a-InGaZnO₄, Ga atom (bonded to 5 O; 3.01 Å from the defect) at an O vacancy holding one H (charge -1; as H on metal; the missing O was bonded to 1 In and 2 Ga; nearest metals Ga at 1.5 Å, Zn at 1.6 Å, Zn at 2.3 Å, Ga at 2.5 Å and Ga at 3.0 Å); DFT-r2SCAN (remark: such values missed their lab check; a learned potential made the glass; metals trap two of the electrons, and in HSE06 such forms are almost never as stable as charge +1); gallium-71 quadrupolar coupling C_Q 14.0 MHz; η (EFG) 0.34
gaseous MoClBr2, name: dibromochloromolybdenum; ωB97X-D3(BJ); zero-point energy E_ZP 0.079 eV
gas-phase dissociation Mo(NtBu)2Cl → Mo(NtBu)2 + Cl; ωB97M-V//ωB97X-D3(BJ) (remark: not checked against measurements; a ground state's spin is unsure); bond strength (BDE, 0 K) 4.76 eV
the gas-phase dissociative ionization e⁻ + AlFI → AlF + I⁺ + 2 e⁻; PBE0-D3(BJ)//ωB97X-D3(BJ) (remark: not checked against measurements); thermochemical reaction threshold ΔE(0 K) 12.00 eV
oxygen interstitial (O_i) in a-In-Ga-Zn-O with In:Ga:Zn = 5:1:3, at a site where it rests at charge 0 as a peroxide ion, with O bonded to Zn at 2.02 Å, Zn at 2.03 Å, In at 2.40 Å, and O bonded to In at 2.13 Å, In at 2.14 Å, Fermi level at the conduction band minimum, against ½O2; DFT-HSE06 (remark: a learned potential made the glass; not checked against measurements, and a related check on crystals missed; a single hole may be bound too weakly; one site in one model; includes a lasting rearrangement of the glass); formation energy of the defect in the -1 charge state 0.58 eV
Ru-Al compound RuAl in Pm3̄m, No. 221, pulled along [100] under a steady isostatic pressure of 8 GPa, otherwise free to deform, stress and strain zeroed after pressurization; DFT-r2SCAN; σ_true at 15% tensile strain 28.4 GPa; σ_true at 16.3% tensile strain 29.4 GPa; σ_true at 17.5% tensile strain 28.6 GPa; σ_true at 18.1% tensile strain 27.9 GPa; σ_true at 18.8% tensile strain 26.9 GPa; σ_true at 20% tensile strain 25.2 GPa
single C atom adsorbed on clean MgO(100); r2SCAN+rVV10 (remark: not checked against measurements); ΔE_ads from the free atom (negative = exothermic) -2.803 eV
beta-Ga2O3 in C2/m, Zr on Ga's site, octahedral Ga site, charge +1, no free-carrier scattering, 1e20 defects/cm³, averaged over directions; r2SCAN + T-matrix and Boltzmann transport (remark: this method missed its lab check on dopants that give free carriers; the defect's scattering is probably a little low); LTC at 300 K with the defect modelled solely by changes in interatomic force constants 16.6 W/m·K